Simulation summary

r²SCAN+rVV10 and r²SCAN run on Se (C222_1, No. 20) finished: elastic stiffness C11 = 40.1 GPa, elastic stiffness C12 = 2.8 GPa, elastic stiffness C13 = -0.3 GPa, elastic stiffness C22 = 18.8 GPa, elastic stiffness C23 = 17.9 GPa, elastic stiffness C33 = 25.8 GPa
r²SCAN run on Cu2InBSe4 (I-4, No. 82) finished: elastic stiffness C16 = -2.0 GPa
r²SCAN run on AlTaO4 (Pnc2, No. 30) finished: elastic stiffness C44 = 86.8 GPa, elastic stiffness C55 = 79.2 GPa, elastic stiffness C66 = 124 GPa
r²SCAN+U and HSE06 run on BiCrAsO6 (C2, No. 5) finished: elastic stiffness C46 = -41.9 GPa
r²SCAN and HSE06 run on BaCu(SeO3)2 (Pmn2_1, No. 31) finished: elastic stiffness C44 = 25.7 GPa, elastic stiffness C55 = 24.9 GPa, elastic stiffness C66 = 23.5 GPa
r²SCAN run on CaBi2ZrO6 (R3, No. 146) finished: elastic stiffness C11 = 133 GPa, elastic stiffness C12 = 88.2 GPa, elastic stiffness C13 = 27.9 GPa, elastic stiffness C33 = 87.6 GPa, elastic stiffness C44 = 27.3 GPa, elastic stiffness C14 = 14.0 GPa
r²SCAN run on Ag3PS4 (Pmn21) finished: elastic stiffness C44 = 11.2 GPa, elastic stiffness C55 = 13.0 GPa, elastic stiffness C66 = 12.2 GPa
r²SCAN+U and HSE06 run on NiV3O8 (C2, No. 5) finished: elastic stiffness C11 = 23.6 GPa, elastic stiffness C12 = -0.3 GPa, elastic stiffness C13 = -5.6 GPa, elastic stiffness C22 = 8.7 GPa, elastic stiffness C23 = -3.6 GPa, elastic stiffness C33 = 9.6 GPa
r²SCAN+rVV10 and r²SCAN run on Zr(H2PO4)(PO4)·2H2O (P21) finished: elastic stiffness C11 = 89.0 GPa, elastic stiffness C12 = 8.3 GPa, elastic stiffness C13 = 12.2 GPa, elastic stiffness C22 = 149 GPa, elastic stiffness C23 = 7.6 GPa, elastic stiffness C33 = 30.6 GPa
r²SCAN run on Zr2Ni2AlSb (I-42d, No. 122) finished: elastic stiffness C11 = 258 GPa, elastic stiffness C12 = 72.1 GPa, elastic stiffness C13 = 70.6 GPa, elastic stiffness C33 = 251 GPa, elastic stiffness C44 = 74.5 GPa, elastic stiffness C66 = 74.9 GPa
r²SCAN run on Ca4SmO(BO3)3 (Cm, No. 8) finished: elastic stiffness C11 = 171 GPa, elastic stiffness C12 = 68.7 GPa, elastic stiffness C13 = 85.8 GPa, elastic stiffness C22 = 177 GPa, elastic stiffness C23 = 71.0 GPa, elastic stiffness C33 = 167 GPa
r²SCAN and HSE06 run on La3FeInS7 (P6_3, No. 173) finished: elastic stiffness C11 = 94.4 GPa, elastic stiffness C12 = 37.8 GPa, elastic stiffness C13 = 41.9 GPa, elastic stiffness C33 = 71.1 GPa, elastic stiffness C44 = 27.7 GPa
r²SCAN run on AgInGeS4 (I-4, No. 82) finished: elastic stiffness C16 = 1.6 GPa
r²SCAN run on Sr2Ti6O11N2 (Cm, No. 8) finished: elastic stiffness C44 = 80.4 GPa, elastic stiffness C55 = 49.2 GPa, elastic stiffness C66 = 60.0 GPa, elastic stiffness C15 = 4.5 GPa, elastic stiffness C25 = 5.1 GPa, elastic stiffness C35 = 20.8 GPa
r²SCAN+rVV10 and r²SCAN run on SnS (Cmc2_1, No. 36) finished: elastic stiffness C11 = 81.7 GPa, elastic stiffness C12 = 16.9 GPa, elastic stiffness C13 = 33.6 GPa, elastic stiffness C22 = 52.3 GPa, elastic stiffness C23 = 10.1 GPa, elastic stiffness C33 = 37.6 GPa
r²SCAN and HSE06 run on MnV4Se8 (F-43m, No. 216) finished: elastic stiffness C11 = 94.0 GPa, elastic stiffness C12 = 45.3 GPa, elastic stiffness C44 = 36.9 GPa
r²SCAN+rVV10 and r²SCAN run on CuH10C10P2O2I (C2, No. 5) finished: elastic stiffness C11 = 19.4 GPa, elastic stiffness C12 = 10.4 GPa, elastic stiffness C13 = 9.5 GPa, elastic stiffness C22 = 16.4 GPa, elastic stiffness C23 = 9.6 GPa, elastic stiffness C33 = 19.5 GPa
r²SCAN run on Mg2ZnS3 (Cc, No. 9) finished: elastic stiffness C44 = 21.9 GPa, elastic stiffness C55 = 21.0 GPa, elastic stiffness C66 = 28.6 GPa, elastic stiffness C15 = 10.9 GPa, elastic stiffness C25 = -10.2 GPa, elastic stiffness C35 = -0.3 GPa
r²SCAN+U and HSE06 run on huntite-type TbFe3(BO3)4 finished: elastic stiffness C11 = 343 GPa, elastic stiffness C12 = 188 GPa, elastic stiffness C13 = 111 GPa, elastic stiffness C33 = 219 GPa, elastic stiffness C44 = 50.3 GPa, elastic stiffness C14 = 29.4 GPa
r²SCAN run on Ba2Zn2O2TeSe (P3m1, No. 156) finished: elastic stiffness C11 = 90.8 GPa, elastic stiffness C12 = 45.3 GPa, elastic stiffness C13 = 29.7 GPa, elastic stiffness C33 = 75.1 GPa, elastic stiffness C44 = 24.9 GPa, elastic stiffness C14 = 1.6 GPa
r²SCAN+rVV10 and r²SCAN run on SnGeS2 (Pmn21) finished: elastic stiffness C11 = 90.6 GPa, elastic stiffness C12 = 17.2 GPa, elastic stiffness C13 = 34.8 GPa, elastic stiffness C22 = 49.5 GPa, elastic stiffness C23 = 15.9 GPa, elastic stiffness C33 = 38.8 GPa
r²SCAN+rVV10 and r²SCAN run on HfGeTe4 (Cmc2_1, No. 36) finished: elastic stiffness C11 = 92.5 GPa, elastic stiffness C12 = 14.8 GPa, elastic stiffness C13 = 14.7 GPa, elastic stiffness C22 = 31.3 GPa, elastic stiffness C23 = 14.7 GPa, elastic stiffness C33 = 77.5 GPa
r²SCAN+U and HSE06 run on LiTiP2O7 (P2_1, No. 4) finished: elastic stiffness C44 = 61.2 GPa, elastic stiffness C55 = 38.0 GPa, elastic stiffness C66 = 61.3 GPa, elastic stiffness C15 = -24.1 GPa, elastic stiffness C25 = -27.2 GPa, elastic stiffness C35 = -24.0 GPa
r²SCAN+U and HSE06 run on HfV2O6 (Cm, No. 8) finished: elastic stiffness C44 = 91.6 GPa, elastic stiffness C55 = 96.9 GPa, elastic stiffness C66 = 48.2 GPa, elastic stiffness C15 = 2.9 GPa, elastic stiffness C25 = -24.2 GPa, elastic stiffness C35 = -46.1 GPa